{"formula": "Mg2Rh3Ga2", "sg": "C2/m, #12", "xc": "r2SCAN", "unscreened plasma frequency [eV]": 4.84, "root-mean-square Fermi velocity [×10⁵ m/s]": 5.85, "product of resistivity and mean free path [×10⁻¹⁶ Ω m²]": 12.9, "lowest Drude plasma frequency [eV]": 4.05, "ω_p,max [eV]": 5.21, "product of bulk resistivity and mean free path (ρ_0λ) along the optimal axis [×10⁻¹⁶ Ω m²]": 11.3}
{"formula": "NbAg2Au8", "sg": "C2/m, #12", "xc": "r2SCAN", "unscreened plasma frequency [eV]": 2.71, "root-mean-square Fermi velocity [×10⁵ m/s]": 3.89, "product of resistivity and mean free path [×10⁻¹⁶ Ω m²]": 28.9, "lowest Drude plasma frequency [eV]": 2.09, "ω_p,max [eV]": 3.10, "product of bulk resistivity and mean free path (ρ_0λ) along the optimal axis [×10⁻¹⁶ Ω m²]": 21.9}
{"formula": "NiGa4", "sg": "Im-3m, #229", "xc": "r2SCAN", "unscreened plasma frequency [eV]": 8.27, "root-mean-square Fermi velocity [×10⁵ m/s]": 10.1, "product of resistivity and mean free path [×10⁻¹⁶ Ω m²]": 7.51}
{"formula": "YB2C", "sg": "Pbam, #55", "xc": "r2SCAN", "unscreened plasma frequency [eV]": 3.72, "root-mean-square Fermi velocity [×10⁵ m/s]": 5.20, "product of resistivity and mean free path [×10⁻¹⁶ Ω m²]": 20.2, "lowest Drude plasma frequency [eV]": 3.19, "ω_p,max [eV]": 4.41, "product of bulk resistivity and mean free path (ρ_0λ) along the optimal axis [×10⁻¹⁶ Ω m²]": 14.7}
{"formula": "MnCo5Ga6", "sg": "Immm, #71", "xc": "r2SCAN", "unscreened plasma frequency [eV]": 2.82, "root-mean-square Fermi velocity [×10⁵ m/s]": 3.53, "product of resistivity and mean free path [×10⁻¹⁶ Ω m²]": 24.2, "lowest Drude plasma frequency [eV]": 1.50, "ω_p,max [eV]": 3.99, "product of bulk resistivity and mean free path (ρ_0λ) along the optimal axis [×10⁻¹⁶ Ω m²]": 12.9}
{"formula": "HfTi3In2C2", "sg": "P3m1, #156", "xc": "r2SCAN", "unscreened plasma frequency [eV]": 3.69, "root-mean-square Fermi velocity [×10⁵ m/s]": 5.51, "product of resistivity and mean free path [×10⁻¹⁶ Ω m²]": 20.3, "lowest Drude plasma frequency [eV]": 1.73, "ω_p,max [eV]": 4.35, "product of bulk resistivity and mean free path (ρ_0λ) along the optimal axis [×10⁻¹⁶ Ω m²]": 14.7}
{"formula": "Nb5W4Mn", "sg": "P4/mmm, #123", "xc": "r2SCAN", "unscreened plasma frequency [eV]": 6.05, "root-mean-square Fermi velocity [×10⁵ m/s]": 6.08, "product of resistivity and mean free path [×10⁻¹⁶ Ω m²]": 9.00, "lowest Drude plasma frequency [eV]": 4.92, "ω_p,max [eV]": 6.55, "product of bulk resistivity and mean free path (ρ_0λ) along the optimal axis [×10⁻¹⁶ Ω m²]": 7.70}
{"formula": "Sc2PTe", "sg": "P63/mmc", "xc": "r2SCAN", "unscreened plasma frequency [eV]": 3.33, "root-mean-square Fermi velocity [×10⁵ m/s]": 4.30, "product of resistivity and mean free path [×10⁻¹⁶ Ω m²]": 19.5, "lowest Drude plasma frequency [eV]": 0.91, "ω_p,max [eV]": 4.03, "product of bulk resistivity and mean free path (ρ_0λ) along the optimal axis [×10⁻¹⁶ Ω m²]": 13.4}